Computed values

GaAs [F-43m], Frank partial at the edge of an interstitial-type faulted loop, Burgers vector 1/3⟨111⟩, line along ⟨110⟩, fault plane (111), core structure: 5/7 ring, with every atom fourfold, dipole array with cores 20 Å apart by DFT (r2SCAN) (remark: not checked against measurements; the cell has little or no gap, so it may not be converged) -> length of the shortest gallium-arsenic bond at the Ga core 2.38 Å, max. Ga-As bond length, Ga core 2.68 Å, length of the shortest gallium-gallium bond at the Ga core 2.52 Å, maximum Ga–Ga bond length at the Ga core 2.58 Å